{"formula": "Sc4CaO6", "sg": "Cmcm", "xc": "r2SCAN", "mean atomic volume [A^3/atom]": 11.6}
{"formula": "Bi3Pt2", "sg": "R-3c", "xc": "r2SCAN", "heat of formation [eV per atom]": -0.21}
{"formula": "Mg3SiSe", "sg": "R-3m", "xc": "r2SCAN+rVV10", "B_0 [GPa]": 47}
{"formula": "La3BN", "sg": "Pnma", "case": "(1 2 1) facet", "xc": "r2SCAN", "E_vac − E_F [eV]": 2.43}
{"formula": "W2LaSr2N6", "sg": "I4/mmm", "xc": "r2SCAN", "D_calc [g cm⁻³]": 7.84, "E_hull (compound itself excluded from the hull) [meV atom⁻¹]": -43, "atomization energy per atom [eV per atom]": 5.95, "density of states at the Fermi level [per eV per atom]": 0.10}
{"formula": "GaFe", "sg": "P6/mmm", "xc": "r2SCAN", "heat of formation [eV per atom]": -0.12}
{"formula": "RuTiBiO6", "sg": "P312", "xc": "HSE06", "computed energy band gap [eV]": 1.35}
{"formula": "AgScC2O6", "sg": "R-3", "xc": "r2SCAN+rVV10", "B_0 [GPa]": 87}
{"formula": "Cr3MoGe4", "sg": "R3", "xc": "PBEsol", "B_0 [GPa]": 175}
{"formula": "InBa4O", "sg": "Cmcm", "xc": "rev-vdW-DF2", "D_calc [g cm⁻³]": 5.17, "E_hull (compound itself excluded from the hull) [meV atom⁻¹]": 58, "density of states at the Fermi level [per eV per atom]": 0.44}
{"formula": "RbCd2AlTe4", "sg": "I-42m", "xc": "HSE06", "computed direct gap E_g^dir [eV]": 0.74, "computed band gap in the presence of spin-orbit coupling [eV]": 0.56}
{"formula": "Er2TeSe2", "sg": "Immm", "xc": "the study of doping limits (r2SCAN+rVV10, against HSE06's band edges)", "depth of the n-type pinning level below the bottom of the conduction band [eV]": -0.57, "p-type doping limit above the VBM [eV]": 0.40, "lower of the two doping limits, each measured into the gap from its band edge [eV]": -0.57}
{"formula": "TaRhPb2O6", "sg": "Fm-3m", "case": "(2 1 0) facet", "xc": "r2SCAN", "remark": "may be polar", "surface energy γ [J/m2]": 1.23}
{"formula": "GdMg3BeB7F32", "sg": "P1", "xc": "r2SCAN+rVV10", "heat of formation [eV per atom]": -3.38}
{"formula": "Ga2Se3", "sg": "P61", "xc": "r2SCAN", "heat of formation [eV per atom]": -0.70, "measured": "Ga2Se3 (cubic, F-43m): formation enthalpy = -408.8 kJ/mol (298 K)"}
{"formula": "PtZrGe", "sg": "Pnma", "xc": "r2SCAN", "D_calc [g cm⁻³]": 11.60, "E_hull (compound itself excluded from the hull) [meV atom⁻¹]": 60, "atomization energy per atom [eV per atom]": 6.14, "density of states at the Fermi level [per eV per atom]": 0.07}